Simulation summary

We ran B3LYP-D4/C-PCM with 12 explicit outer waters on [Ir(NH₃)₆]³⁺(aq) (singlet with an octahedral ligand arrangement) and found that its average Ir–N distance for coordinated ammonia is 2.107 angstrom, its number of hydrogen bonds donated to outer-sphere water molecules is 12 and its number of solute–outer water hydrogen bonds with the solute as acceptor is 0.00.